First-principles data

Task: estimate the HSE06 result for Si at the In position in InAlB4N6 (P3m1, #156) (1 in 4).
Answer: calculated maximum bandgap in the neighbourhood of the Fermi energy 1.362 eV, calculated energy gap between occupied and unoccupied states 1.362 eV, net spin magnetisation per cell 1 μB and largest on-site spin moment 0.244 μB

Task: estimate the LDA result for Pd at the Mo position in Cr3Si-type Mo3Pt (8.33% Pd) (remark: doubtful).
Answer: density of states N(E) averaged over approximately EF ± 0.4 eV 0.868 states/eV per atom

Q: What does r2SCAN give for Ag substituting for Ni (site 1 of 2) in La4Ni3O8 (I4/mmm) (1 in 6)?
A: The a-axis length is 4.012 Å, the unit-cell parameter c is 25.98 Å, the ⟨dNN⟩ (dopant site, 4-fold coordination) is 2.171 Å and the ΔV_atom/V_atom is 2.203 %.

Task: estimate the r2SCAN result for a neutral missing Br atom in calcium manganese bromide Ca2MnBr6 (P-31m, #162) (27-atom cell).
Answer: calculated maximum bandgap in the neighbourhood of the Fermi energy 1.807 eV and calculated energy gap between occupied and unoccupied states 1.046 eV

Task: estimate the SOGGA result for a neutral missing vanadium atom (next to 1 Ti and 7 V) in TiV7 intermetallic (R-3m, #166) (32-atom cell).
Answer: density of states N(E) averaged over approximately EF ± 0.4 eV 1.560 states/eV per atom

Q: What does PBEsol give for the (010) surface plane of RuRhPtAl3 intermetallic (Amm2, #38) (8.3 Å film)?
A: The electron work function is 4.9 eV.

Q: What does PET-OMat-S (machine-learned potential) give for Rh21Ni2Pt (Immm)?
A: The volume is 14 Å³/atom.

Q: What does HSE06 give for the (100) surface plane of InAl4P4As (Imm2, #44) (7.9 Å film)?
A: The surface energy σ is 0.9 J/m2.

Q: What does r2SCAN give for a neutral missing Nb atom (11-fold site) in niobium gallium antimonide Nb5Ga2Sb (I4/mcm, #140) (32-atom cell)?
A: The mean radial displacement of the defect's first coordination shell (positive outward) is -0.031 Å and the maximum host-atom displacement Δr_max is 0.222 Å.

Task: estimate the r2SCAN+SOC result for a neutral missing N atom in Zr5Si3N (P-31m, #162) (54-atom cell).
Answer: density of states N(E) averaged over approximately EF ± 0.4 eV 0.444 states/eV per atom

Task: estimate the r2SCAN result for La2Pd3TiGe4 (C222).
Answer: density of states N(E) averaged over approximately EF ± 0.4 eV 0.456 states/eV per atom

Task: estimate the HISS result for a (110)-oriented film of Ti3Sn intermetallic (about 10 Å thick).
Answer: electron work function 4.6 eV

Q: What does LDA give for MoSi2C3 (P63mc)?
A: The density of states N(E) averaged over approximately EF ± 0.4 eV is 0.309 states/eV per atom.

Q: What does HSE06 give for Pd at the Pt position in L12 MnPt3 (Pm-3m, #221) (1 in 24)?
A: The substitution energy E_sub is 0.1 eV.

Task: estimate the PBE0+SOC result for Mg7CdGe4O16 (C2221, #20) (middle pair) (remark: doubtful: it includes the strain energy of another functional's geometry).
Answer: pair association energy (negative favors association) -0.176 eV

Q: What does HSE06 give for Al at the Pt position (5-fold site) in LaPt2Ga intermetallic (Pnma, #62) (1 in 16)?
A: The density of states N(E) averaged over approximately EF ± 0.4 eV is 0.453 states/eV per atom.

Task: estimate the PET-OMAD-S (machine-learned potential) result for Se at the P position in Al4N3P (P3m1, #156) (1 in 4).
Answer: substitution energy E_sub 0.1 eV

Q: What does TASK give for the (11-20) surface of LiLuSTe (P3m1) (10.2 Å film)?
A: The CBM depth below vacuum is 2.2 eV.

Q: What does SevenNet-0 (machine-learned potential) give for Au5Zn2 intermetallic (C2/c, #15)?
A: The volume is 17 Å³/atom.

Task: estimate the HSE06 result for a neutral missing Sc atom in ScNi4Au intermetallic (F-43m, #216) (24-atom cell).
Answer: density of states N(E) averaged over approximately EF ± 0.4 eV 0.619 states/eV per atom

Task: estimate the HSE06 result for a (010)-oriented film of zirconium oxide Zr2O (about 8 Å thick, with Ti for the outermost Zr).
Answer: calculated E_gap 0.0 eV

Q: What does PBEsol+DMFT give for Cd at the Fe position in tetrataenite (NiFe) (1 in 16)?
A: The highest long-lived on-site d-electron moment in the paramagnetic (PM) phase is 2.181 μB and the largest instantaneous d-shell magnetic moment is 2.553 μB.

Q: What does HSEsol give for the barium iridium platinum germanide Ba2IrPtGe (P4/nmm, #129)?
A: The density of states N(E) averaged over approximately EF ± 0.4 eV is 0.315 states/eV per atom.

Q: What does PBEsol+D3 give for the (010) surface of Ag2CdGeSeTe3 (Cm) (4.4 Å film) (remark: doubtful: it includes the strain energy of another functional's geometry)?
A: The surface energy σ is 0.5 J/m2.

Q: What does HSE06 give for Sr at the W position in delta-WN (1 in 18)?
A: The density of states N(E) averaged over approximately EF ± 0.4 eV is 0.283 states/eV per atom.

Q: What does PET-OMat-S (machine-learned potential) give for the cesium potassium sodium phosphide CsKNaP (P-3m1, #164) (remark: doubtful: it relaxed to a cell whose proportions differ from the given one's by over 8%)?
A: The Hill-averaged shear modulus GH is 5.48 GPa, the aggregate Young's modulus Y (VRH) is 12.94 GPa, the elastic constant C11 is 26.81 GPa, the elastic constant C12 is 6.79 GPa, the elastic constant C13 is 3.10 GPa and the elastic constant C33 is 4.26 GPa.

Task: estimate the PBEsol result for the (0001) surface of Rh2Au3Zn4 (P-3m1) (8.2 Å film).
Answer: density of states N(E) averaged over approximately EF ± 0.2 eV 0.457 states/eV per atom

Q: What does r2SCAN give for the titanium platinum germanide Ti2PtGe2 (P4/mbm, #127)?
A: The calculated E_gap is 0.0 eV.

Task: estimate the r2SCAN result for Sc3Sb2Te (C2/m).
Answer: density of states N(E) averaged over approximately EF ± 0.4 eV 0.410 states/eV per atom

Q: What does MACE-MPA-0 (machine-learned potential) give for the (110) surface plane of ordered Cd0.5Zn0.5S (Pmn21, #31) (13.7 Å film)?
A: The surface energy σ is 0.3 J/m2.

Q: What does rSCAN give for Ba at the Cs position (site 1 of 2) in cesium rhenium oxide Cs3ReO4 (I-42m, #121) (1 in 12) (remark: doubtful: it includes the strain energy of another functional's geometry)?
A: The substitution energy E_sub is -0.3 eV.

Task: estimate the vdW-DF-cx result for the (110) surface plane of NbPt2 intermetallic (I4/mmm, #139) (4.8 Å film).
Answer: density of states N(E) averaged over approximately EF ± 0.2 eV 0.798 states/eV per atom